Simulation summary

transition-state theory on optB88-vdW//r²SCAN+rVV10 run on β-Si₃N₄(0001) surface terminated with 6.0 OH nm⁻² and 6.0 NH nm⁻², reaction O-[C3H9Si]* + Ru(EtCp)2 → O-Ru(EtCp)* + [C3H9Si]EtCp (Ru(EtCp)2 = bis(ethylcyclopentadienyl)ruthenium) at a full inhibitor layer of (dimethylamino)trimethylsilane (bound by SiMe3(NMe2) + H* → SiC3H9* + C2H7N; 2.0 per nm²), 1.50 nm² supercell, gas pressure 10 Pa (remark: not checked against measurements; from a constrained structure, not a true saddle; the slab has a lower form; with estimated vibrations) finished: log10 of the rate constant of the reaction from the adsorbed state in s⁻¹ (250 °C) = -37.0
transition-state theory on HSE06-D3(BJ)//r²SCAN+rVV10 run on OH-terminated amorphous Al₂O₃ (7.2 OH nm⁻²), reaction O-H* + MoO2Cl2 → O-MoO2Cl* + HCl at a full inhibitor layer of methanethiol (bound by MeSH + OH* → CH3S* + H2O; 4.5 per nm²), less one molecule per cell,, 1.11 nm² supercell, gas pressure 10 Pa (remark: not checked against measurements; an unconfirmed saddle; one patch of a glass that a learned potential made; the slab has a lower form; with estimated vibrations) finished: log10 of the rate constant of the reaction from the adsorbed state in s⁻¹ (400 °C) = 1.4
transition-state theory on ωB97M-V//r²SCAN+rVV10 run on methylated a-SiO₂ slab modeling SiOCH, bearing 2.8 Si-CH₃ groups and 1.4 OH groups per nm², reaction C-H* + RuO4 → C-(RuO4·H)* at a full inhibitor layer of butanoic acid (bound by nPrCOOH + OH* → C4H7O2* + H2O; 0.7 per nm²), 1.45 nm² supercell, gas pressure 10 Pa (remark: not checked against measurements; its electronic state is in doubt; one patch of a glass that a learned potential made; the slab may have a lower form; with estimated vibrations) finished: log10 of the rate constant of the reaction from the adsorbed state in s⁻¹ (250 °C) = 0.4
transition-state theory on HSE06-D3(BJ)//r²SCAN+rVV10 run on OH-terminated amorphous HfO₂ (6.7 OH nm⁻²), reaction O-[C3H9Si]* + Hf(OtBu)4 → O-Hf(OtBu)3* + [C3H9Si]OtBu (Hf(OtBu)4 = tetrakis(tert-butoxo)hafnium) at a full inhibitor layer of (dimethylamino)trimethylsilane (bound by SiMe3(NMe2) + H* → SiC3H9* + C2H7N; 2.5 per nm²), 1.19 nm² supercell, gas pressure 10 Pa (remark: not checked against measurements; crowded by its periodic images; one patch of a glass that a learned potential made; with estimated vibrations) finished: log10 of the rate constant of the reaction from the adsorbed state in s⁻¹ (250 °C) = -12.6
transition-state theory on optB88-vdW//r²SCAN+rVV10 run on Ru(0001) (clean surface), reaction Hf(NMe2)4 → Hf(NMe2)3* + NMe2* (Hf(NMe2)4 = tetrakis(dimethylamido)hafnium) at a full inhibitor layer of HCOOH (bound by HCOOH → CHO2* + ½ H2; 7.6 per nm²), 1.57 nm² supercell, gas pressure 10 Pa (remark: not checked against measurements; from a constrained structure, not a true saddle; the inhibitors move aside, over an unknown barrier; with estimated vibrations) finished: log10 of the rate constant of the reaction from the adsorbed state in s⁻¹ (250 °C) = -39.1
transition-state theory on rev-vdW-DF2//r²SCAN+rVV10 run on bare W(110), reaction Hf(OtBu)4 → Hf(OtBu)3* + OtBu* (Hf(OtBu)4 = tetrakis(tert-butoxo)hafnium) at a full inhibitor layer of 3-hexyne (bound by hexyne → C6H9* + ½ H2; 3.4 per nm²), 1.48 nm² cell, gas at 10 Pa (remark: not checked against measurements; a surface atom is drawn up, over an unknown barrier; from a constrained structure, not a true saddle; with estimated vibrations) finished: log10 of the rate constant of the reaction from the adsorbed state in s⁻¹ (250 °C) = -42.6